Within r²SCAN+rVV10, the band of the Hf-O stretch of OH bonded to two Hf (one mode per cell) at the reacting site after the step O-MoF5* + H2O → O-MoF4(OH)* + HF (earlier: MoF6 binds at O-H and loses F as HF) on hydroxylated m-HfO2(-111) with 2.3 terminal and 2.3 bridging OH groups per nm² (simulation cell of 1.3 nm²) (remark: such values missed their lab check in r2SCAN+rVV10; other bonds also changed, which the equation doesn't show; the product may have lower forms; less sure, as it couples to atoms that were held) is found to have a harmonic normal-mode frequency of 505 1/cm. Within HSE06-D3(BJ), the band of the bend of OH bonded to Hf and Si (one mode per cell) at the reacting site after the step O-HfCl3* + H2O2 → O-HfCl2(OOH)* + HCl (earlier: HfCl4 binds at O-H and loses Cl as HCl) on SiO2(101) (α-cristobalite, 4.9 single silanols/nm²) (simulation cell of 1.6 nm²) (remark: such values missed their lab check in r2SCAN+rVV10; the product may have lower forms) is found to have a harmonic normal-mode frequency of 1172 1/cm. The band of the O-H stretch of hydrogen-bonded OH bonded to Ga and Hf (one mode per cell) at the reacting site after the step O-HfCl3* + H2O → O-HfCl2(OH)* + HCl (earlier: HfCl4 binds at O-H and loses Cl as HCl) on amorphous InGaZnO4 with a surface OH density of 6.9 nm⁻² (simulation cell of 1.2 nm²) was studied in rev-vdW-DF2 (remark: such values missed their lab check in r2SCAN+rVV10; one small patch, and a learned potential made the glass; other bonds also changed, which the equation doesn't show; the product may have lower forms), where its harmonic normal-mode frequency equals 3407 1/cm. Within RPBE at r²SCAN's lattice, a Be interstitial defect neighboring a substitutional Cd impurity at the Ga site (Be_i–Cd_Ga) in α-gallium(III) nitride (charge +1, C1 but nearly Cs symmetry, local vibrational mode: the 2nd highest of 7) is found to have a mode frequency (harmonic) of 824 1/cm.